First-principles data

| Crystal | Space group | Theory | Remark | Energy of mixing ΔE_mix (reference states: W2Co3Ni3 and W2Co3Cu3, both in space group R32) [meV per atom] |
|---|---|---|---|---|
| W2Co3Cu2Ni | C2 | LAK | doubtful: it includes the strain energy of another functional's geometry | -8.175 |